1. 2H-aluminium nitride, iridium incorporated on the aluminum sublattice (Ir(Al)), charge +1, spin 1/2, about C1 symmetry, nucleus: N with 3 Al at 1.87 to 1.92 Å and 1 Ir at 1.99 Å, 1.99 Å from the atom with the most spin: PBEsol on HSE06 geometries a_iso(¹⁴N) 8.27 MHz, ¹⁴N dipolar HFCC A_dip (A∥ = A_iso + 2A_dip) 6.07 MHz, quadrupolar coupling constant CQ for nitrogen-14 2.51 MHz, N↑ − N↓ in the atom's Voronoi cell 0.117 electrons
2. cubic yttrium sesquioxide [Ia-3, #206], germanium–nitrogen complex (Ge(Y)–N(O)), charge +3, spin 1/2, on the Y site with 6 O at a mean 2.28 Å, about C1 symmetry, nucleus: N with 1 O at 1.35 Å, 1 Ge at 1.90 Å and 1 Y at 3.13 Å, part of the defect and with the most spin: PBEsol on HSE06 geometries a_iso(¹⁴N) 18.9 MHz, ¹⁴N dipolar HFCC A_dip (A∥ = A_iso + 2A_dip) 33.1 MHz, quadrupolar coupling constant CQ for nitrogen-14 -3.84 MHz, N↑ − N↓ in the atom's Voronoi cell 0.662 electrons
3. wurtzite gallium mononitride [P63mc, #186], manganese–vacancy complex (Mn(Ga)–V(Ga)), charge -3, spin 2, about Cs symmetry, nucleus: N with 1 Mn at 1.83 Å and 2 Ga at 1.87 Å, 1.83 Å from the atom with the most spin: r2SCAN on HSE06 geometries (remark: may be spin-contaminated; in a test radical the isotropic part was over 25% off the all-electron value) a_iso(¹⁴N) -0.49 MHz, ¹⁴N dipolar HFCC A_dip (A∥ = A_iso + 2A_dip) -3.71 MHz
4. boron nitride [F-43m, #216], oxygen–vacancy complex (O(N)–V(B)), charge -1, spin 1/2, about Cs symmetry, nucleus: N with 4 B at 1.56 to 1.59 Å, 2.44 Å from the atom with the most spin: PBEsol on HSE06 geometries a_iso(¹⁴N) 5.34 MHz, ¹⁴N dipolar HFCC A_dip (A∥ = A_iso + 2A_dip) 1.94 MHz, quadrupolar coupling constant CQ for nitrogen-14 0.06 MHz, N↑ − N↓ in the atom's Voronoi cell 0.031 electrons
5. sinoite (disilicon dinitride oxide), nitrogen–oxygen complex (N(O)–O(N)), charge +1, spin 1/2, about C1 symmetry, nucleus: N with 3 Si at 1.71 to 1.73 Å, 2.76 Å from the atom with the most spin: DFT-HSE06 a_iso(¹⁴N) 1.51 MHz, ¹⁴N dipolar HFCC A_dip (A∥ = A_iso + 2A_dip) 1.99 MHz, quadrupolar coupling constant CQ for nitrogen-14 -2.00 MHz, nuclear quadrupole coupling asymmetry η 0.04, N↑ − N↓ in the atom's Voronoi cell 0.032 electrons, atomic s spin population ρs (PAW sphere) 0.001 electrons
6. beta-trisilicon tetranitride, rhodium interstitial defect (Rh(i)), charge +1, spin 1, about S6 symmetry, nucleus: N with 3 Si at 1.76 Å and 1 Rh at 2.46 Å, 2.46 Å from the atom with the most spin, mean of 6 alike: PBEsol on HSE06 geometries a_iso(¹⁴N) 7.11 MHz, ¹⁴N dipolar HFCC A_dip (A∥ = A_iso + 2A_dip) 2.15 MHz, quadrupolar coupling constant CQ for nitrogen-14 -1.11 MHz, N↑ − N↓ in the atom's Voronoi cell 0.076 electrons
7. monoclinic hafnium(IV) oxide [P21/c, #14], calcium–nitrogen complex (Ca(Hf)–N(O)), charge -2, spin 1/2, on the O site with 4 Hf at a mean 2.20 Å, about C1 symmetry, nucleus: N with 3 Hf at 2.14 to 2.19 Å and 1 Ca at 2.48 Å, part of the defect and with the most spin: DD-PBE0 on HSE06 geometries a_iso(¹⁴N) 17.1 MHz, ¹⁴N dipolar HFCC A_dip (A∥ = A_iso + 2A_dip) 37.0 MHz, quadrupolar coupling constant CQ for nitrogen-14 6.00 MHz, N↑ − N↓ in the atom's Voronoi cell 0.829 electrons